First-principles data

At the r2SCAN+rVV10 level, LuInSe2 (R3m) (+1% biaxial strain in the (0001) plane) shows an energy relative to the unstrained cell of 1.439 meV/atom and a mean in-plane stress, positive in tension of 0.836 GPa.
At the GGA-PBEsol level, Pb₅S₄Te (R3̄m) (biaxial ε_∥ = +1%, (112̄0) plane) shows an energy relative to the unstrained cell of 1.712 meV/atom and a mean in-plane stress, positive in tension of 0.997 GPa.
According to r²SCAN, Y₂ScInN₄ (Cmmm) (biaxial ε_∥ = +1.2%, (001) plane) has an energy relative to the unstrained cell of 4.630 meV/atom and a mean in-plane stress, positive in tension of 4.523 GPa.
At the r²SCAN level, In3AlP2As2 (P3m1) (-3% uniaxial strain along [1-100]) shows an energy relative to the unstrained cell of 6.648 meV/atom and a uniaxial stress, positive in tension of -2.730 GPa.
At the r²SCAN level, Cu₂HgSiSe₄ (I4̄2m) (biaxial ε_∥ = -4.5%, (001) plane) shows an energy relative to the unstrained cell of 22.60 meV/atom and a mean in-plane stress, positive in tension of -3.719 GPa.
At the r²SCAN level, Rb₄SSe (P4/mmm) (biaxial ε_∥ = +0.5%, (001) plane) shows an energy relative to the unstrained cell of 0.192 meV/atom and a mean in-plane stress, positive in tension of 0.149 GPa.
According to PET-MAD-S 1.6 (machine-learned potential), B2 FeSi ((001) in-plane biaxial strain of +3%, no out-of-plane cell relaxation) has an energy relative to the unstrained cell of 28.16 meV/atom and a mean in-plane stress, positive in tension of 13.77 GPa.
At the r²SCAN level, CdInAlSe₃Te (P1) (under uniaxial strain of +3.6% in the [100] direction) shows an energy relative to the unstrained cell of 3.394 meV/atom and a uniaxial stress, positive in tension of 1.075 GPa.